compound; space group; system; theory; remark; result
Ta2N; P-31m; O trapped at a vacancy of Ta, O next to 5 Ta and 2 N, including the vacancy's formation, O taken from O2 gas, removed Ta referred to the pure element; PBEsol on rescaled r²SCAN geometries; not checked against measurements; "E_sol (no ZPE) -0.56 eV; solution energy E_sol with r²SCAN ZPE -0.53 eV"
MoP; P-6m2; Ru_P; optB86b-vdW on r²SCAN geometries; not checked against measurements; Ru impurity formation energy, referenced to bulk Ru and bulk P 4.46 eV
OSG network (SiCOH) of composition Si22C22O33H66 with as many CH3 groups as silicon atoms; -; one triplet O2 molecule, at one cell's lowest site, centred 2.47 Å from the nearest atom of the undisturbed glass, closest contact O to H 2.75 Å; rev-vdW-DF2 on r²SCAN+rVV10 geometries; "not checked against measurements; the glass is a bond-switching model; the search can miss sites where the gas takes an electron or reacts"; solution energy E_sol (gas-phase reference, negative = bound) -0.19 eV
TaSi2; P6222; Co_Ta, rich limits set by the pure elements or spontaneous vacancies, ignoring other compounds; RPBE on r²SCAN geometries; not checked against measurements; "defect formation energy of dissolved Co, Ta-rich chemical potentials, bulk Co reference 1.87 eV; defect formation energy of dissolved Co, Si-rich chemical potentials, bulk Co reference 0.54 eV"
amorphous SiO2 containing one OH for every six silicon atoms (simulated as Si36O75H6); -; one Kr atom, at one cell's lowest site, centred 3.26 Å from the nearest atom of the undisturbed glass, closest contact Kr to O 3.29 Å; r²SCAN+rVV10; "not checked against measurements; the glass is a bond-switching model"; "solution energy E_sol (gas-phase reference, negative = bound) -0.30 eV; solution-energy zero-point correction ΔE_ZPE 0.01 eV"
NiSi; Pnma; F_i, most stable site, F taken from HF with release of H2; PBEsol on rescaled r²SCAN geometries; not checked against measurements; "E_sol (no ZPE) 3.65 eV; solution energy E_sol with r²SCAN ZPE 3.60 eV"
CoSi2; Fm-3m; interstitial Ti; r2SCAN; not checked against measurements; heat of solution of Ti from bulk titanium -1.18 eV
ZrN; Fm-3m; interstitial Mo; RPBE on r²SCAN geometries; not checked against measurements; heat of solution of Mo from bulk molybdenum 9.29 eV
an extra Ru atom in amorphous Zr2Al2O7; -; charge -1, Fermi level at mid-gap, mean over cells' lowest sites; r²SCAN+rVV10 on r²SCAN geometries; "not checked against measurements; a learned potential made the glass"; "heat of solution relative to bulk Ru 4.70 eV; solution energy relative to a free Ru atom -1.97 eV"
an extra Ge atom in amorphous Ru50Ta50; -; relaxed from the largest voids, mean over sites; RPBE on r²SCAN geometries; "not checked against measurements; a learned potential made the glass"; "heat of solution relative to bulk Ge -0.30 eV; E_sol(TS) of the lowest-barrier hop, ref. bulk Ge 0.90 eV"
an extra Zn atom in organosilicate glass (SiCOH) with CH2 as a quarter of its bridges; -; charge 0, mean over cells' lowest sites; PBEsol on r²SCAN geometries; "not checked against measurements; the glass is a bond-switching model"; "heat of solution relative to bulk Zn 1.41 eV; solution energy relative to a free Zn atom -0.17 eV"
interstitial Na in amorphous TiN; -; relaxed from the largest voids, mean over sites; RPBE on r²SCAN geometries; "not checked against measurements; a learned potential made the glass; the glass settled further at some sites"; heat of solution relative to bulk Na 1.14 eV
interstitial Ru in amorphous In2O3; -; charge 0, mean over cells' lowest sites; PBEsol on r²SCAN geometries; "not checked against measurements; a learned potential made the glass; charge or spin leaves the guest in some cells"; "heat of solution relative to bulk Ru 0.26 eV; solution energy relative to a free Ru atom -7.50 eV"
Si27C18O45H54 model of organosilicate glass (SiCOH) with a methyl-to-silicon ratio of 2:3; -; one CO2 molecule, at one cell's lowest site, centred 2.65 Å from the nearest atom of the undisturbed glass, closest contact O to H 2.66 Å; r²SCAN+rVV10; "not checked against measurements; the glass is a bond-switching model"; "solution energy E_sol (gas-phase reference, negative = bound) -0.45 eV; solution-energy zero-point correction ΔE_ZPE 0.03 eV"
TiN; Fm-3m; interstitial S, most stable site, S takes a site of N and pushes that atom out, S next to 6 Ti and 6 N, host N displaced off the lattice sites, S taken from S2 gas; r2SCAN; "not checked against measurements; the small cell strains the interstitial, raising its energy"; "E_sol (no ZPE) 6.74 eV; ZPE-corrected solution energy 6.79 eV"
phosphorus-doped oxide (PSG) with 1 P per 8 Si (Si32P4O74 cell); -; one Cl2 molecule, at one cell's lowest site, centred 3.07 Å from the nearest atom of the undisturbed glass, closest contact Cl to O 3.00 Å; r²SCAN on r²SCAN+rVV10 geometries; "not checked against measurements; the glass is a bond-switching model"; solution energy E_sol (gas-phase reference, negative = bound) -0.17 eV
Si4O5N2 in non-crystalline form; -; one CH4 molecule, at one cell's lowest site, centred 3.24 Å from the nearest atom of the undisturbed glass, closest contact H to O 2.46 Å; PBE0-D3(BJ) on r²SCAN+rVV10 geometries; "not checked against measurements; a learned potential made the glass"; solution energy E_sol (gas-phase reference, negative = bound) -0.32 eV
MoN; Pnma; H bound to the N vacancy, H next to 6 Mo, including the vacancy's formation, H taken from H2 gas, removed N referred to the pure element; r²SCAN+rVV10 on rescaled r²SCAN geometries; "not checked against measurements; the defect's cell may have distorted, which slightly raises its energy"; "E_sol (no ZPE) 2.01 eV; solution energy E_sol with r²SCAN ZPE 2.01 eV"
Pd; Fm-3m; S_i, most stable site, S next to 6 Pd, S taken from H2S with release of H2; r²SCAN+rVV10 on rescaled r²SCAN geometries; "not checked against measurements; run without spin, though r2SCAN would give the crystal moments"; "E_sol (no ZPE) 0.23 eV; solution energy E_sol with r²SCAN ZPE 0.17 eV"
TaN; P-6m2; Ti_Ta, rich limits set by the pure elements or spontaneous vacancies, ignoring other compounds; optB86b-vdW on r²SCAN geometries; not checked against measurements; "defect formation energy of dissolved Ti, Ta-rich chemical potentials, bulk Ti reference -0.76 eV; defect formation energy of dissolved Ti, N-rich chemical potentials, bulk Ti reference -3.43 eV"
AlIr; Pm-3m; H bound to the Ir vacancy, H next to 1 Ir and 4 Al, including the vacancy's formation, H taken from H2 gas, removed Ir referred to the pure element; PBEsol on rescaled r²SCAN geometries; "not checked against measurements; the real crystal is probably full of vacancies, unlike this ideal one"; "E_sol (no ZPE) 1.19 eV; solution energy E_sol with r²SCAN ZPE 1.27 eV"
TiSi2; Fddd; Ag on Si's site, rich limits set by the pure elements or spontaneous vacancies, ignoring other compounds; RPBE on r²SCAN geometries; not checked against measurements; "defect formation energy of dissolved Ag, Ti-rich chemical potentials, bulk Ag reference 1.47 eV; defect formation energy of dissolved Ag, Si-rich chemical potentials, bulk Ag reference 2.24 eV"
TiC; Fm-3m; interstitial Zn; PBEsol on r²SCAN geometries; "not checked against measurements; it pushes an atom of C off its site"; heat of solution of Zn from bulk zinc 5.64 eV
MoSi2; I4/mmm; Ti_Si; r2SCAN; "not checked against measurements; may not be converged with the cell's size"; Ti impurity formation energy, referenced to bulk Ti and bulk Si 0.84 eV
Si32C16O48H32 supercell representing OSG (SiCOH) with one CH2 bridge per three oxygen bridges; -; one HF molecule, at one cell's lowest site, centred 2.26 Å from the nearest atom of the undisturbed glass, closest contact H to O 1.65 Å; r²SCAN on r²SCAN+rVV10 geometries; "not checked against measurements; the glass is a bond-switching model"; solution energy E_sol (gas-phase reference, negative = bound) -0.47 eV
Al2Cu; I4/mcm; In_Cu; RPBE on r²SCAN geometries; not checked against measurements; In impurity formation energy, referenced to bulk In and bulk Cu 1.88 eV
amorphous silicon oxycarbide with 9% C and no H (modelled as Si42C10O64); -; one CH4 molecule, at one cell's lowest site, centred 3.44 Å from the nearest atom of the undisturbed glass, closest contact H to O 2.61 Å; PBE0-D3(BJ) on r²SCAN+rVV10 geometries; "not checked against measurements; the glass is a bond-switching model"; solution energy E_sol (gas-phase reference, negative = bound) -0.36 eV
Ta2O5 in non-crystalline form; -; one N2 molecule, at one cell's lowest site, centred 2.46 Å from the nearest atom of the undisturbed glass, closest contact N to O 2.53 Å; r²SCAN+rVV10; "not checked against measurements; a learned potential made the glass"; "solution energy E_sol (gas-phase reference, negative = bound) 0.23 eV; solution-energy zero-point correction ΔE_ZPE 0.05 eV"
normal-density amorphous SiO2 generated by bond switching; -; one H2O molecule, at one cell's lowest site, centred 2.67 Å from the nearest atom of the undisturbed glass, closest contact H to O 1.87 Å; rev-vdW-DF2 on r²SCAN+rVV10 geometries; "not checked against measurements; the glass is a bond-switching model"; solution energy E_sol (gas-phase reference, negative = bound) -0.48 eV
amorphous SiOCN with 11% H (modelled as Si40O40N18C10H14); -; one HF molecule, at one cell's lowest site, centred 1.89 Å from the nearest atom of the undisturbed glass, closest contact H to O 1.56 Å; rev-vdW-DF2 on r²SCAN+rVV10 geometries; "not checked against measurements; the glass is a bond-switching model; for the intact gas, which may also react with the glass"; solution energy E_sol (gas-phase reference, negative = bound) -0.69 eV
amorphous sp²-bonded BN; -; one He atom, at one cell's lowest site, centred 3 Å from the nearest atom of the undisturbed glass, closest contact He to B 3.00 Å; rev-vdW-DF2 on r²SCAN+rVV10 geometries; "not checked against measurements; the glass is a bond-switching model"; solution energy E_sol (gas-phase reference, negative = bound) -0.07 eV
Nb; Im-3m; Cu_Nb; r2SCAN; not checked against measurements; heat of solution of Cu from bulk copper 0.41 eV